Task: estimate the HSE result for a (110) slab of TiNi₄Al₅ in P4/mmm, no. 123 (6.0 Å thick layer) (remark: doubtful: it includes the strain energy of another functional's geometry).
Answer: surface energy 1.8 J/m2

Q: What does r2SCAN+SOC give for Pt₄PdCu₇ in P-3m1, no. 164?
A: The density of states within about 0.4 eV of the Fermi level is 0.399 states/eV per atom.

Q: What does PET-OMat-S (machine-learned potential) give for Tl₂CdSiTe₄ in I-42m, no. 121?
A: The volume is 33 Å³/atom.

Q: What does GGA-PBEsol give for Ta2NbVO10 in P-4m2?
A: The highest zone-centre vibration of the computed cell is 1006 cm⁻¹, the median energy of the optical transitions is 5.755 eV and the energy of mixing from TaVO5 and TaNbO5 in the P4/n structure is 10.94 meV/atom.

Task: estimate the r²SCAN result for Mg on the Ge site in perovskite ZnGeO₃ in Pnma, no. 62 (substitution level 1/8).
Answer: lattice constant a 5.112 Å, lattice constant b 7.395 Å, lattice constant c 4.963 Å, mean distance from the doped site to its 6 nearest neighbours 2.030 Å and change in volume per atom 1.292 %

Task: estimate the LDA result for the (001) surface of cubic CaZrF6 in Fm-3m (8.5 Å film).
Answer: surface energy 0.4 J/m2

Task: estimate the optB88-vdW result for Zr₃AlC₂ MAX phase.
Answer: density of states within about 0.4 eV of the Fermi level 0.310 states/eV per atom

Q: What does HSE give for the (11-20) surface of FeCo7 in P-6m2 (6.1 Å film)?
A: The magnetic moment is 2.1 μB/atom.

Task: estimate the LDA result for GaAlSeS in P3m1, no. 156.
Answer: hole mass (harmonic mean over directions) 0.387 m_e, shear modulus (Hill average) 18.95 GPa, Young's modulus (Hill average) 47.73 GPa, elastic constant C11 109.5 GPa and elastic constant C12 29.10 GPa

Task: estimate the MS0 result for Ba2CuAgNi2F12 in C2.
Answer: largest spin moment on one atom 1.685 μB

Task: estimate the GGA-PBEsol result for a (11-20) slab of YZrB₄ in P6/mmm, no. 191 (9.6 Å thick layer).
Answer: density of states within about 0.2 eV of the Fermi level 0.367 states/eV per atom

Q: What does HSE give for AgHS in Ama2, no. 40 (remark: doubtful: it relaxed to a cell whose proportions differ from the given one's by over 8%)?
A: The computed band gap is 1.9 eV.